DFT results

[optB88-vdW] NbS6W2 (space group Cm, #8): density of states within about 0.2 eV of the Fermi energy = 0.333 states/eV per atom